DFT results

MoN₂W (C2/m, monoclinic), +0.5% uniaxial strain along [010] by MACE-MPA-0 (machine-learned potential) => elastic strain energy 0.415 meV per atom, uniaxial stress (tension positive) 2.680 GPa
Bi₃SbTe₆ (R3m, rhombohedral) by PBE+D3(BJ) => V/N 33.1 Å³/atom
K₆MnO₄ (P6₃mc, hexagonal), spins ferromagnetic by vdW-DF-C09 => total magnetic moment per atom 0.45 Bohr magnetons per atom
hexagonal InGaO3 (P63/mmc), at 3 GPa by PBEsol => computed direct band gap 1.905 eV [experimental value: InGaO3 (β-Ga2O3 type, C2/m) at ambient pressure: band gap 3.3 eV (approximate)]